First-principles data

Within PW91, MgCu2-type ZrV2 is found to have a near-Fermi-level density of states (DOS, window half-width ≈ 0.2 eV) of 1.825 states/eV per atom.
Within PBEsol, LaNdB4C4 [P4/m, no. 83] is found to have a near-Fermi-level density of states (DOS, window half-width ≈ 0.2 eV) of 0.696 states/eV per atom, a near-EF spin polarization of 75.46 % and a maximum spin magnetic moment on a single atom of 3.029 μB.
niobium monoarsenide (NbAs) [Fm-3m, no. 225] was studied in rSCAN, where its near-Fermi-level density of states (DOS, window half-width ≈ 0.2 eV) equals 0.824 states/eV per atom.
In2MnFeO6 [P-6m2] was studied in PBE (remark: doubtful), where its near-Fermi-level density of states (DOS, window half-width ≈ 0.2 eV) equals 0.128 states/eV per atom and its near-EF spin polarization equals -21.19 %.